Calculated properties

| Crystal | Symmetry | Case | Functional | Remark | Magnetization M [Bohr magnetons per atom] |
|---|---|---|---|---|---|
| H₈Ni₃O₁₂P₂ | P2₁/c, no. 14 | - | AK13 | - | 0.24 |
| MnS2 | P63mc | spins 90° spiral | DFT-LDA | - | 0.00 |
| Al₃CrHg₂O₈ | R3̄m, no. 166 | - | M06-SX | - | 0.21 |
| F₃FeNa | Cmcm, no. 63 | ε_[010] = -2%, uniaxial | DFT (PBEsol) | - | 0.80 |
| FeRh₇ | I4/mmm, no. 139 | - | HSEsol | - | 0.55 |
| Au₆TiZn | P4/mmm, no. 123 | - | DFT (PBEsol) | - | 0.00 |
| Ta2MnPd9 | I4/mmm | +2.4% uniaxial strain along [100], other dimensions held | DFT (PBEsol) | not the ground state | 0.41 |
| Hf₂IrO₈Ti | C2/m, no. 12 | - | DFT (PBEsol) | - | 0.08 |
| Fe₅MnTl₄ | P4/mmm, no. 123 | at the lattice parameters of MnFe₅Al₄ | HISS | doubtful: the cell isn't fully relaxed | 1.77 |
| LiFeI4 | P2/m | spins alternating (001) planes | r²SCAN+rVV10 | doubtful: a label or description may not fit the structure that was computed | 0.00 |
| TiCr2Ag9 | P4/mmm | on the lattice of TiCr2Pt9 | DFT (PBEsol) | - | 0.88 |
| Ni5Ag4 | I4/mmm | - | DFT (PBEsol) | - | 0.21 |
| Br₄MnRb₂ | Fmmm, no. 69 | ε_[001] = +2%, uniaxial | B1WC | - | 0.00 |
| CoPd₉Sn₂ | P4/mmm, no. 123 | - | DFT (r2SCAN) | - | 0.30 |
| CoPd₅ | P6̄m2, no. 187 | +0.8% (0001) biaxial strain | vdW-DF | - | 0.53 |
| AlMn | Pm3̄m, no. 221 | -0.5% (110) biaxial strain | DFT (PBEsol) | - | 0.93 |
| Cd₃Tm | Pm3̄m, no. 221 | - | HISS | - | 0.28 |
| Fe₃Mn₂Pt₃ | R3m, no. 160 | P = 12 GPa | DFT (r2SCAN) | - | 0.00 |
| FeIr6Cu | P4/mmm | - | DFT (r2SCAN) | - | 0.59 |
| SeTeV | P3̄m1, no. 164 | - | rev-vdW-DF2 | - | 0.28 |
| Mn₄Pt₃ | R3, no. 146 | - | AM05 | not the ground state | 2.25 |
| CoSn | Pm3̄m, no. 221 | at the lattice parameters of CoAl | DFT (PBEsol) | doubtful | 0.00 |
| C₂CrLa | Amm2, no. 38 | P = 8 GPa | rSCAN | - | 0.42 |
| BaO₆RhSc | P3̄1c, no. 163 | -3% (0001) biaxial strain | DFT (r2SCAN) | - | 0.22 |